DFT results

crystal  case  theory  remark  result
amorphous gallium-zinc oxide (1:1 Ga:Zn)  O atom (neighbours Ga at 1.87 Å (which has 4 O), Ga at 1.89 Å (3 O), Zn at 2.01 Å (5 O); 3.03 Å from the defect) at an O vacancy holding one H (charge 0; as H on metal; the missing O was bonded to 1 Ga and 3 Zn; nearest metals Zn at 1.7 Å, Zn at 2.0 Å, Ga at 2.2 Å, Zn at 2.7 Å and Ga at 3.3 Å)  LAK on r2SCAN geometries  not checked against measurements; a learned potential made the glass; this form is never the stable one in HSE06  isotropic component of the ¹⁷O hyperfine tensor -105 MHz; principal ¹⁷O HFCC (smallest in magnitude) -83.0 MHz; intermediate-magnitude principal value of the ¹⁷O hyperfine tensor -83.0 MHz; largest-magnitude principal value of the ¹⁷O hyperfine tensor -148 MHz
single gas-phase pair of neutral Os atoms  ΔE = E_pair − ΣE_atom, lowest electronic state identified  scalar-relativistic r2SCAN  not checked against measurements; lacks spin-orbit coupling, which matters here  energy relative to the separated atoms at R = 1.1 Å 174.3 eV; energy relative to the separated atoms at R = 1.2 Å 103.9 eV; energy relative to the separated atoms at R = 1.3 Å 60.73 eV; energy relative to the separated atoms at R = 1.4 Å 33.96 eV; energy relative to the separated atoms at R = 1.5 Å 17.61 eV; energy relative to the separated atoms at R = 1.6 Å 7.756 eV